We ran HSE on H at an O vacancy near the interface of a Hf$_{0.5}$Zr$_{0.5}$O$_{2}$/SiO$_{2}$ stack on Si(001) (0.1 Å into the amorphous Hf0.5Zr0.5O2 from interface 2, the first interface of SiO2 with Hf0.5Zr0.5O2) (remark: one site in one model; the defect moves or rebonds away from this site; includes a wider rearrangement of the stack; a lower structure may be missing; not checked against measurements) and found that its binding energy of H relative to an interstitial H 4.8 Å into the amorphous Hf$_{0.5}$Zr$_{0.5}$O$_{2}$, E$_{F}$ at the conduction-band minimum of Si (positive = bound) is -0.56 eV.